## a free-standing (110) film of 8 cation layers cut from monoclinic (P21/c) ZrO2, with 3 × (O replaced by NH) on each face per 39 Å² cell
r²SCAN+rVV10 results
remark: not checked against measurements
surface stress along the 5.29 Å cell edge (tensile positive): -2.17 N/m
tension-positive surface stress at right angles to the cell's 5.29 Å side: 0.90 N/m
abs. shear surface stress (along the 5.29 Å cell axis): 0.17 N/m